Simulation summary

HSE gives the Zn-N pair (Zn(Ga)–N(O)) in Ga1 In1 O4 Zn1 (P2/m) (Ga and Zn ordered in rows, charge +1, spin 1/2, on the O site with 2 Ga and 2 Zn at a mean 1.99 Å, about Cs symmetry, nucleus: In with 6 O at 2.11 to 2.21 Å, 2.97 Å from the atom with the most spin) (remark: this charge is never the stable one; the isotropic part lacks core polarization) a ¹¹⁵In HFC tensor principal value closest to zero of -36.5 MHz, an A(¹¹⁵In) principal value (second largest in magnitude) of -37.5 MHz and a principal ¹¹⁵In hyperfine coupling constant of largest magnitude of -39.5 MHz.